Simulation summary

1. rhombohedral zinc germanium nitride (11$\bar{2}$0) surface (R3m, #160), 8.1-Å-thick slab: PBE ⟨d$_{NN}$⟩ 1.865 angstrom, film thickness (nucleus to nucleus) 7.011 angstrom, separation of the closest pair of atoms 1.754 angstrom
2. orthorhombic ReMo$_2$TiS$_8$ (Pmm2, #25), S-site P (next to 2 Mo and 1 Ti), 1 of 16 replaced: PBE+D3(BJ) density of states N(E) averaged over approximately E$_F$ ± 0.4 eV 0.466 states/eV per atom
3. tetragonal ordered HfVGe$_{0.5}$Si$_{0.5}$ (P4mm, #99), neutral Si antisite on the Ge site, 24-atom host supercell, chemical potentials taken from the elemental phases: LDA (remark: doubtful: it includes the strain energy of another functional's geometry) formation enthalpy -0.25 eV
4. hexagonal AlAg (11$\bar{2}$0) surface (P$\bar{6}$m2, #187), 8.9-Å-thick slab: PBEsol (remark: doubtful) density of states N(E) averaged over approximately E$_F$ ± 0.2 eV 0.432 states/eV per atom
5. zinc(II) selenide (110) surface, 8.0-Å-thick slab: PBEsol calculated band gap E$_g$ 1.90 eV; vs measured: bulk ZnSe (zincblende, F-43m): band gap 2.82 eV (0 K)
6. trigonal InScYN$_3$ (P3m1, #156), neutral vacant Y site, 24 atoms per supercell: B3LYP (remark: doubtful: the moment doesn't fit the electron count, so bands are partly filled on this k-mesh) calculated widest DOS gap near the Fermi level E$_F$ 1.684 eV, calculated HOMO-LUMO energy gap ΔE$_{HL}$ 0.000 eV, net spin magnetic moment per cell 1.5 Bohr magnetons, largest local magnetic moment (spin contribution) 0.318 Bohr magnetons
7. ordered PbSnSe$_{2.5}$S$_{0.5}$, 2D slab: rev-vdW-DF2 density of states N(E) averaged over approximately E$_F$ ± 0.4 eV 0.354 states/eV per atom, alloy formation energy referenced to the corresponding PbSnSe$_3$ and PbSnS$_3$ sheets 2.679 meV per atom
8. monoclinic ZnHgCdS$_3$ (010) surface (Cm, #8), 4.1-Å-thick slab: PBE+D3 (remark: doubtful: it includes the strain energy of another functional's geometry) specific surface energy 0.52 J/m2
9. C11b tungsten disilicide (001) surface, 15.7-Å-thick slab: LDA (remark: doubtful: it includes the strain energy of another functional's geometry) specific surface energy 2.83 J/m2
10. tetragonal PtFeLaSi$_2$ (100) surface (I$\bar{4}$m2, #119), 4.1-Å-thick slab: PBE (remark: doubtful) workfunction 3.84 eV
11. trigonal ZnCd$_2$SeTe$_2$ (P3m1, #156), neutral vacant Zn site, 24-atom host supercell, chemical potentials taken from the elemental phases: PET-OMAD-S (machine-learned potential) formation enthalpy 2.18 eV
12. A-type scandia: SevenNet-0 (machine-learned potential) E$_{form}$ -3.47 eV per atom; vs measured: Sc2O3 (cubic, Ia-3): formation enthalpy -1909 kJ/mol